DFT results

zinc-blende GaBi, using the GaSb cell parameters by GGA-PBEsol -> density of electronic states g(E) within roughly 0.2 eV on either side of the Fermi level 0.086 states/eV per atom